Computed values

DFT-r2SCAN run on Zr26N27 (Fm-3m) finished: D_calc = 7.05 g/cm3, decomposition energy ΔE_d (compound minus competing phases) = 8 meV/atom, atomization energy per atom = 7.15 eV per atom, electronic DOS g(E_F) = 0.30 per eV per atom
vdW-DF-cx run on Y2Sc2O6H2Se (P63/mmc) finished: atomic volume = 12.5 A^3/atom
DFT-r2SCAN run on FeHfSi (Pnma) finished: D_calc = 9.77 g/cm3, decomposition energy ΔE_d (compound minus competing phases) = -61 meV/atom, atomization energy per atom = 5.95 eV per atom, electronic DOS g(E_F) = 0.20 per eV per atom
DFT-r2SCAN run on V3Ta2B12 (C2/m), (001) facet finished: E_vac − E_F = 6.37 eV
DFT-HSE06 run on Li2Si4O9 (Ccc2) finished: calculated minimum direct band gap = 7.36 eV
DFT-HSE06 run on TaMgBaN3 (Cmcm) finished: calculated band gap = 2.29 eV
DFT-r2SCAN run on RhNaSi (Pnma) finished: formation energy per atom = -0.50 eV per atom
DFT-r2SCAN run on GaNiCoFe (F-43m) finished: bulk elastic modulus = 185 GPa
r²SCAN+U run on OsCeRa2O6 (Fm-3m) finished: formation energy per atom = -2.71 eV per atom
DFT-r2SCAN run on MgSm2SiO6 (P21/c) finished: D_calc = 7.03 g/cm3, decomposition energy ΔE_d (compound minus competing phases) = 48 meV/atom
DFT-HSE06 run on chernovite-(Y) (YAsO4) finished: HSE06 minimum same-k energy spacing from the lowest conduction band to the next near the conduction band minimum (up to 5 eV) = 1.95 eV
HSE06+D3 run on H6Si2C2O3 (P321) finished: calculated band gap = 6.70 eV